Simulation summary

* (001)-oriented SrRuO3/P4mm-PbTiO3/SrRuO3 heterostructure with SrO-terminated electrodes under short-circuit boundary conditions, 17 cation layers, TiO2-terminated, cubic perovskite SrRuO3 electrodes clamped to the film's in-plane lattice, abrupt interfaces, single-domain state, Nb-terminated top interface (all outermost film cations replaced), downward polarization away from the top interface: r2SCAN+rVV10 (remark: not checked against measurements; carriers spilled into the film in r2SCAN+rVV10, so barriers and fields reflect a pinned band edge, not the interface) fraction of the bulk out-of-plane polarization retained at the center of the film 90 %
* MFM capacitor at V = 0 (film: Pca21 Hf0.5Zr0.5O2 (001), both electrodes: IrO2 (100) with O termination), 8 cation planes thick, ordered alloy, rutile IrO2 strained to fit the film, abrupt single-domain model, polarization counted from cubic fluorite, with 1/2 O added for each outermost cation at its top interface, polarized toward the top interface: r2SCAN+rVV10 (remark: not checked against measurements; an electrode reconstructed) fraction of the bulk out-of-plane polarization retained at the center of the film 111 %
* wurtzite Al0.67Sc0.33N(0001) thin-film capacitor with its top and bottom Mo(110) electrodes shorted together, 8 cation planes thick, ordered alloy with zigzag chains of the rarer cation, bcc Mo strained to fit the film, abrupt single-domain model, with 1/3 N added for each outermost cation at its top interface, polarized away from the top interface: r2SCAN+rVV10 (remark: not checked against measurements; an electrode reconstructed) fraction of the bulk out-of-plane polarization retained at the center of the film 102 %
* short-circuited RuAl(110)/Hf0.5Zr0.5O2(001)/RuAl(110) capacitor with a ferroelectric Pca2_1 film, 8 cation planes thick, ordered alloy, CsCl-type RuAl strained to fit the film, abrupt single-domain model, polarization counted from cubic fluorite, with 1/2 O removed and 1/2 F added for each outermost cation at its top interface, polarized away from the top interface: r2SCAN+rVV10 (remark: not checked against measurements) fraction of the bulk out-of-plane polarization retained at the center of the film 103 %